DFT results

Vac_Al[0] in Ti₃AlN₄ in P3m1 (32-atom supercell, referenced to the pure elements) was studied in DFT-PBE (remark: doubtful: it includes the strain energy of another functional's geometry), where its formation energy equals 2.41 eV.

Within PET-MAD-S 1.6 (machine-learned potential), Ge_Si[0] (next to 3 Ge, 2 Si and 5 W) in W₂GeSi₃ in Amm2 (36-atom supercell, referenced to the pure elements) is found to have a formation energy of 0.74 eV.

A neutral Si vacancy (site 1 of 2) in SnGeSi2O8 in Cmm2 (24-atom cell, from the pure elements) was studied in DFT-PBEsol (remark: doubtful: the cell isn't fully relaxed), where its formation energy equals 13.91 eV.

Cd_Zn[0] in Cd₃ZnS₄ in P3m1 (32-atom supercell, referenced to the pure elements) was studied in DFT-PBEsol, where its formation energy equals 0.18 eV.

Within DFT-PBE, Vac_Al[0] (site 1 of 2) in Ga₂AlN₃ in P3m1 (36-atom supercell, referenced to the pure elements) (remark: doubtful: the run may have ended in a false, metastable or unconverged electronic or spin state) is found to have a formation energy of 9.03 eV.

Hᵢ[0] in TiNbAl₆ in C2/m (24-atom supercell, referenced to the pure elements) was studied in SevenNet-0 (machine-learned potential), where its formation energy equals 0.51 eV.

A neutral Ag vacancy in Au2Ag in Immm (27-atom cell, Ag-rich) was studied in DFT-PBEsol, where its formation energy equals 0.79 eV.

B_Al[0] (site 3 of 3) in B₂Al₃P₄As in R3m (40-atom supercell, referenced to the pure elements) was studied in DFT-PBEsol, where its formation energy equals 0.58 eV.

Vac_O[0] (next to 1 Hf) in Pb₂HfTiO₆ in I4mm (30-atom supercell, referenced to the pure elements) was studied in DFT-r2SCAN (remark: doubtful: it includes the strain energy of another functional's geometry), where its formation energy equals 5.36 eV.

Within r2SCAN+D3(BJ), a neutral Th interstitial in ThRh3 in Pm-3m (32-atom cell, Th-rich) (remark: doubtful) is found to have a formation energy of 0.39 eV.

Within DFT-PBE, a neutral Ga vacancy (site 1 of 4) in InGa2As3 in P3m1 (36-atom cell, from the pure elements) (remark: doubtful) is found to have a formation energy of 3.26 eV.

Vac_Se[0] in In₂SeS in P6̄m2 (32-atom supercell, referenced to the pure elements) was studied in PET-OMAD-S (machine-learned potential) (remark: doubtful: it includes the strain energy of another functional's geometry), where its formation energy equals 2.23 eV.

Vac_N[0] (next to 1 Si and 2 Ti) in TiSiN₂O in P1 (30-atom supercell, referenced to the pure elements) was studied in DFT-PBE (remark: doubtful: it includes the strain energy of another functional's geometry), where its formation energy equals 3.67 eV.

Vac_Se[0] (site 2 of 2) in Sn₄S₅Se₃ in Cm (24-atom supercell, referenced to the pure elements) was studied in MACE-MPA-0+D3(BJ) (machine-learned potential), where its formation energy equals 1.63 eV.

Within PET-OMat-S (machine-learned potential), a neutral Si vacancy (next to 3 C) in Si2CGe in P3m1 (32-atom cell, from the pure elements) is found to have a formation energy of -0.84 eV.

Yᵢ[0] in YNbO₄ (yttrium niobate) in P2/c (24-atom supercell, referenced to the pure elements) was studied in DFT-PBEsol, where its formation energy equals 2.66 eV.